Computed values

Calculations on AuAgCs$_2$Cl$_4$F$_2$ (No. 69) with SevenNet-l3i5+D3(BJ) (machine-learned potential) (remark: doubtful: the cell and its end members may not have kept one structure) yield a ΔE$_{mix}$ vs. I4/mmm Cs$_2$AgAuF$_6$ and I4/mmm Cs$_2$AgAuCl$_6$ of 22.30 meV/atom.